DFT results

Formula & Symmetry & System & Functional & Remark & Result \\
\hline
hydroxyl-covered monoclinic ZrO2(-111) with a bridging OH density of 4.5 × 10¹⁴ cm⁻² & - & surface Zr atom (bonded to 6 O, and to C of the adsorbate; 1.2 Å below the adsorbate-free surface's top heavy atom) beside intact adsorbed 1,3-dimethylimidazol-2-ylidene, coverage 0.75 per nm² & PBEsol ΔSCF on r2SCAN+rVV10 geometries & its lab check passed, but had no case like this; its calibration, in a metal, may not carry over; a bond of the surface opens; less sure for a transition metal in a compound & Zr 3d5/2 binding energy (referenced to the vacuum level of the adsorbate-free surface, calibrated to one measured line) 185.89 eV \\
NbAl3 & I4/mmm & Ca migration by the vacancy mechanism, on Al's site, paired with a vacancy of Al & optB86b-vdW on r2SCAN geometries & not checked against measurements; activation energies built on it missed their lab check & in-plane migration barrier, (001) plane 1.33 eV; E_m (3D), upper bound 1.92 eV; maximum saddle-point energy of the dopant-moving jumps, with the lowest dopant–vacancy pair as zero 1.33 eV \\
Ti3SiC2 & P63/mmc & Sc(Si) defect & PBEsol on r2SCAN geometries & not checked against measurements & defect formation energy of dissolved Sc, chemical potentials fixed by bulk Sc and bulk Si 1.65 eV \\
zincblende SiGe & - & Co(Si) defect, an ordered alloy, charge 0, spin 1/2, about C3v symmetry, nucleus: Si with 4 Ge at 2.40 to 2.41 Å, 3.89 Å from the atom with the most spin, mean of 6 alike & PBEsol on HSE06 geometries & another electronic state than HSE06's; may be spin-contaminated & Voronoi spin population of the atom -0.005 electrons \\